ωB97X-D3(BJ) gives the gas-phase ligand exchange Ti(N(CH3)2)3Cp + BH3 → TiH(N(CH3)2)2Cp + BH2N(CH3)2 a Ti-H distance (new bond in the first product) of 1.71 Å, a Ti-H Mayer bond order (new bond in the first product) of 0.92, a Hirshfeld charge on the Ti in the first product of 0.36 e, a B-N distance (new bond in the second product) of 1.39 Å, a B-N Mayer bond order (new bond in the second product) of 1.45 and a Hirshfeld charge on the B in the second product of 0.10 e.